Simulation summary

When CH3CH2I* → CH3CHI* + H* on Rh(111) precovered with 3.0 PF3/nm² (cell cross-section 1.01 nm^2) is calculated with r2SCAN+rVV10//rev-vdW-DF2 (remark: the same calculation in rev-vdW-DF2 missed its lab check on clean surfaces' barriers; the barrier may be too high, as the path starts above the reactants' lowest state; only an estimate, as no saddle converged; the slab's lower magnetic state isn't used; a reactant or product has no intact minimum; the clean surface's value is doubtful; further bonds break past the saddle), the energy of the transition state less that on the clean surface, both relative to the gas is 0.41 eV.
We ran optB88-vdW//rev-vdW-DF2 on the reaction HI* → H* + I* on Ru(0001) precovered with 2.0 CH2CHCHCH2 per nm² (1.02 nm² cell) (remark: the same calculation in rev-vdW-DF2 missed its lab check on clean surfaces' barriers; the clean surface's value is doubtful) and found that its energy of the transition state less that on the clean surface, both relative to the gas is 0.25 eV.
When CH3CH2I* → CH3CHI* + H* on Mo(110) precovered with 2.7 CH2CHCH2/nm² (cell cross-section 1.12 nm^2) is calculated with rev-vdW-DF2 (remark: this method missed its lab check on clean surfaces' barriers; the barrier may be too high, as the path starts above the reactants' lowest state; the clean surface's value is doubtful; a reactant or product has no intact minimum; further bonds break past the saddle), the energy of the transition state less that on the clean surface, both relative to the gas is 0.82 eV.
When the reaction Si2Cl6* → 2 SiCl3* on Si-terminated CoSi2(111) precovered with 1.3 iPr-amd per nm² (1.49 nm² cell, iPr-amd: N,N'-diisopropylacetamidinate) is calculated with RPBE//rev-vdW-DF2 (remark: only an estimate, as no saddle converged; the clean surface's cell may differ in width; the clean surface's value is doubtful; it binds differently on the clean surface), the energy of the transition state less that on the clean surface, both relative to the gas is 1.28 eV.
We ran r2SCAN+rVV10//rev-vdW-DF2 on the reaction (Cp)* → cyclo[CCHCHCHCH]* + H* on Si-terminated NiSi2(111) precovered with 15.6 Si per nm² (cell cross-section 1.15 nm^2) (remark: the same calculation in rev-vdW-DF2 missed its lab check on clean surfaces' barriers; the barrier may be too high, as the path starts above the reactants' lowest state; the surface itself rearranges) and found that its energy of the transition state less that on the clean surface, both relative to the gas is 0.70 eV.
When the dissociation of adsorbed SiH3Cl into adsorbed SiH2Cl and adsorbed H on the Si-terminated (011) surface of MnP-type RhSi (b < a < c setting) precovered with 10.1 F per nm² (cell cross-section 1.58 nm^2) is calculated with RPBE//rev-vdW-DF2 (remark: the layer has a lower arrangement that the search missed; the saddle has no imaginary mode on a rigid slab; the surface itself rearranges; counts from the reactant's rearranged layer; may include a further rebuilding of the surface; the saddle is mainly another motion than the bond's breaking; it binds differently on the clean surface), the energy of the transition state less that on the clean surface, both relative to the gas is 0.34 eV.
When the reaction Ru(chd)(CO)3* → Ru(cyclo[CH2CHCHCHCHCH])(CO)3* + H* on Al-terminated RuAl(100) precovered with 22.3 Ru per nm² (1.61 nm² cell, chd: 1,3-cyclohexadiene) is calculated with rev-vdW-DF2 (remark: this method missed its lab check on clean surfaces' barriers; the program warned about an electronic state; the layer rearranges into a higher form than its reference, and a lower one may exist; the search may have missed a lower arrangement of the layer; it binds differently on the clean surface; further bonds break past the saddle), the energy of the transition state less that on the clean surface, both relative to the gas is -4.68 eV.
When decomposition of Ti(CH3)Cl3* to TiCl3* + CH3* on C54-structured TiSi2(111) with Si termination and a precoverage of 10.3 Cl/nm² (cell cross-section 1.36 nm^2) is calculated with optB88-vdW//rev-vdW-DF2 (remark: the same calculation in rev-vdW-DF2 missed its lab check on clean surfaces' barriers; the layer has a lower arrangement that the search missed; the surface itself rearranges; counts from the reactant's rearranged layer; may include a further rebuilding of the surface; it binds differently on the clean surface), the energy of the transition state less that on the clean surface, both relative to the gas is 1.47 eV.
When the step SiH3Cl* → SiH3* + Cl* on Cl-precovered NiSi(111) (Ni/Si termination, 6.9 Cl nm⁻²) (cell cross-section 1.16 nm^2) is calculated with rev-vdW-DF2 (remark: this method missed its lab check on clean surfaces' barriers; the surface itself rearranges; the layer rearranges into a higher form than its reference, and a lower one may exist; the clean surface was searched harder than the layer; DFT didn't follow the whole path; it binds differently on the clean surface), the energy of the transition state less that on the clean surface, both relative to the gas is 1.04 eV.
We ran optB88-vdW//rev-vdW-DF2 on the reaction SiH3N(CH3)2* → N(CH3)2* + SiH3* on Si-terminated TaSi2(10-12) precovered with 7.9 Br per nm² (1.53 nm² cell) (remark: the same calculation in rev-vdW-DF2 missed its lab check on clean surfaces' barriers; the layer has a lower arrangement that the search missed; the saddle has no imaginary mode on a rigid slab; the surface itself rearranges; the layer rearranges into a higher form than its reference, and a lower one may exist; may include a further rebuilding of the surface; a lower path, on which other bonds change too, may exist; it binds differently on the clean surface) and found that its energy of the transition state less that on the clean surface, both relative to the gas is 4.51 eV.
We ran RPBE//rev-vdW-DF2 on the reaction Ir(EtCp)(cod)* + O* → Ir(EtCp)* + cyclo[CH(O)CH2CH2CHCHCH2CH2CH]* on Ir(111) precovered with 5.0 O per nm² (1.61 nm² cell, cod: 1,5-cyclooctadiene) (remark: the clean surface's value is doubtful; DFT didn't follow the whole path; the clean surface's cell may differ in width; it binds differently on the clean surface) and found that its energy of the transition state less that on the clean surface, both relative to the gas is 1.85 eV.
We ran r2SCAN+rVV10//rev-vdW-DF2 on the reaction SiCH3* → CH3* + Si* on Si-terminated IrSi(011) (axes b < a < c) precovered with 12.7 Si per nm² (1.57 nm² cell) (remark: the same calculation in rev-vdW-DF2 missed its lab check on clean surfaces' barriers) and found that its energy of the transition state less that on the clean surface, both relative to the gas is 0.95 eV.
When the reaction Si3H8* + Br* → SiH3SiH2SiH2* + HBr* on Si-terminated Mo3Si(110) precovered with 7.4 Br per nm² (1.35 nm² cell) is calculated with r2SCAN+rVV10//rev-vdW-DF2 (remark: the same calculation in rev-vdW-DF2 missed its lab check on clean surfaces' barriers; the barrier may be too high, as the path starts above the reactants' lowest state; the layer rearranges into a higher form than its reference, and a lower one may exist; it binds differently on the clean surface), the energy of the transition state less that on the clean surface, both relative to the gas is 4.21 eV.
When the reaction SiH2I2* → SiH2I* + I* on Si-terminated tetragonal WSi2(112) precovered with 4.0 N(CH3)2 per nm² (1.24 nm² cell) is calculated with rev-vdW-DF2 (remark: this method missed its lab check on clean surfaces' barriers; the barrier may be too high, as the path starts above the reactants' lowest state; the saddle has no imaginary mode on a rigid slab; the layer rearranges into a higher form than its reference, and a lower one may exist; it binds differently on the clean surface), the energy of the transition state less that on the clean surface, both relative to the gas is 0.91 eV.